DFT results

Within band alignment (HSE06, as a correction to r2SCAN+rVV10), a (110) slab of Cu3PSe3S (space group Cm) is found to have a band-edge margin for hydrogen production at pH 7 with the HSE06 hybrid functional of 0.10 eV, a HSE06 driving force for water oxidation at pH 7 of -0.20 eV and a HSE06 limiting driving force for water splitting at pH 7 on the most stable surface of -0.20 eV.